LDA predicts that a 2D sheet of trigonal ZrMo2O8 (P-3m1, No. 164) (1-layer-thick film) (remark: doubtful: it includes the strain energy of another functional's geometry) has an energy of formation of -2.56 eV/atom.
In experiments on ZrSiO4 (I41/amd), the formation enthalpy is -1990 kJ/mol, or -3.437 eV/atom (tetragonal). LDA gives tetragonal ZrSiO4 (I41/amd, No. 141) an energy of formation of -3.58 eV/atom.
PET-OMAD-S (machine-learned potential) gives rhombohedral Hf2Ti2C3N (R-3m, No. 166) an energy of formation of -1.21 eV/atom.
r2SCAN+D3(BJ) predicts that monoclinic Ge5SiAsP5 (Cm, No. 8) has an energy of formation of -0.05 eV/atom.
WC gives SrCaZrRuO6 (I-4) (remark: doubtful: it includes the strain energy of another functional's geometry) an energy of formation of -2.74 eV/atom.
In the lab, AlAs (F-43m) shows a formation enthalpy of -27.8 kcal/mol (298 K). PBE gives B3 AlAs an energy of formation of -0.49 eV/atom.
PBEsol predicts that ilmenite-type ZnSnO3 (R-3) has an energy of formation of -1.61 eV/atom.
PBEsol predicts that triclinic Cs2NaLiSiO4 (P1, No. 1) (remark: doubtful: it includes the strain energy of another functional's geometry) has an energy of formation of -2.13 eV/atom.
LDA gives monoclinic Mo2S3Se (P21/m, No. 11) (remark: doubtful: it includes the strain energy of another functional's geometry) an energy of formation of -1.00 eV/atom.
PBE+D3(BJ) predicts that a 2D sheet of monoclinic LaYC2I2 (Cm, No. 8) (1-layer-thick film) has an energy of formation of -1.05 eV/atom.
In the lab, NaHS (R-3m) shows a formation enthalpy of -56.5 kcal/mol (298 K). r2SCAN gives NaHS (P21/m) an energy of formation of -0.83 eV/atom.
LDA predicts that ZnGeN2 (R3m) (remark: doubtful: it includes the strain energy of another functional's geometry) has an energy of formation of -0.30 eV/atom.
LDA predicts that a 2D sheet of orthorhombic Ge2SeTe (Pmc21, No. 26) (1-layer-thick film) (remark: doubtful: it includes the strain energy of another functional's geometry) has an energy of formation of 0.01 eV/atom.
PET-MAD-S 1.6 (machine-learned potential) predicts that triclinic Sn4Se5S3 (P1, No. 1) has an energy of formation of -0.40 eV/atom.
PET-OMat-S (machine-learned potential) gives Pb2Sn4S3Se3 (Pm) an energy of formation of -0.47 eV/atom.
PBE+D3(BJ) gives a 2D sheet of monoclinic HfSn3Se8 (P2/m, No. 10) (1-layer-thick film) an energy of formation of -0.49 eV/atom.